Q: What does ωB97X-D3(BJ) give for the transition state of the gas-phase protolysis Cu(hfac)(cod) + HI → Cu(cod)I + Hhfac (singlet path; Hhfac: hexafluoroacetylacetone (enol), cod: 1,5-cyclooctadiene, hfac: hexafluoroacetylacetonate)?
A: The Cu-O distance (breaking bond) is 2.01 Å, the Cu-O Mayer bond order (breaking bond) is 0.43, the H-I distance (breaking bond) is 1.65 Å, the H-I Mayer bond order (breaking bond) is 0.85, the Cu-I distance (forming bond) is 2.66 Å and the Cu-I Mayer bond order (forming bond) is 0.41.